Computed values

formula  symmetry  system  functional  remark  strain normal to the (11-20) plane [%]
TaCr2  P63/mmc  (11-20) plane strained biaxially by +2.4%  PBE  -  -2.331
Ti7C3N4  R3m  (11-20) plane strained biaxially by -1.5%  r²SCAN  -  0.856
W4Mo3N7  P-6m2  +1.2% biaxial strain in the (11-20) plane  r²SCAN  -  -0.781
CaCu5-type LaCo5  -  (11-20) plane strained biaxially by -0.8%  PBEsol  -  1.126
VBC  P-6m2  (11-20) plane strained biaxially by +2.4%  LDA  -  -1.843
4H-SiC  -  (11-20) plane strained biaxially by -1.6%  PBEsol  -  0.638
Cd4Hg2SSe5  P3m1  (11-20) plane strained biaxially by -0.8%  PBE  -  0.899
Cd2ZnSe3  P3m1  (11-20) plane strained biaxially by +0.75%  PBEsol  -  -0.787
α-quartz SiO2  -  (11-20) plane strained biaxially by +1.5%  PBEsol  -  -0.058
Na2ZrWS4  P-6m2  (11-20) plane strained biaxially by +1.5%  PBE  -  -1.407
AgCuAl2  R3m  (11-20) plane strained biaxially by -1%  PBE  -  0.965
Al2PAs  R3m  +1.5% biaxial strain in the (11-20) plane  PBEsol  -  -0.906
ordered Mg0.25Zn0.75O  P3m1  (11-20) plane strained biaxially by +0.5%  PBEsol  -  -0.544
Y3Sc2GaN6  P3m1  (11-20) plane strained biaxially by -0.8%  PBEsol  -  0.548
AlGaO3  R3c  -1% biaxial strain in the (11-20) plane  PBEsol  -  0.690
Pt2Cu3  R-3m  (11-20) plane strained biaxially by +2%  PBE  doubtful  -1.329
AuNiPdSn  P3m1  -3% biaxial strain in the (11-20) plane  PBEsol  -  4.680
Ti3NbCo8  R3m  -3% biaxial strain in the (11-20) plane  PBEsol  -  2.316
Co2ZrSi6  P-3m1  (11-20) plane strained biaxially by +1%  PBE  -  -0.869
InGaNAs  R3m  (11-20) plane strained biaxially by +2%  PBEsol  -  -2.574
ordered MnSe0.5Te0.5  P-6m2  (11-20) plane strained biaxially by -0.5%  PBE  -  0.426
Ti2SiGe  P-6m2  +1% biaxial strain in the (11-20) plane  PBEsol  -  -1.704
Sc2TaNbN4  P3m1  -1.2% biaxial strain in the (11-20) plane  PBE  -  0.704
rhombohedral perovskite LaAlO3  -  (11-20) plane strained biaxially by +1%  LDA  -  -0.787